Simulation summary

[RPBE ΔSCF on r2SCAN+rVV10 geometries] bare θ-TaN(0001), ending in Ta, surface Ta atom (bonded to 3 N, and to Cl and Hf of the adsorbate; 0.1 Å above the adsorbate-free surface's top heavy atom) beside reacted HfCl4 (split into Cl2Hf (on Ta) and 2 × Cl (on Ta)), surface coverage 1.12 nm⁻² (remark: its lab check passed, but had no case like this; the surface is metastable, as it has a lower form; its calibration, in a metal, may not carry over; other products may be lower): Ta 4f7/2 binding energy (referenced to the Fermi level, calibrated to one measured line) = 22.85 eV